Task: estimate the DFT (PBEsol) result for Ba2 O6 Sn1 Zr1 (#123).
Answer: shear modulus (Hill average) 96.20 GPa, Young's modulus (Hill average) 240.1 GPa, elastic constant C11 286.9 GPa, elastic constant C12 107.4 GPa and elastic constant C13 85.21 GPa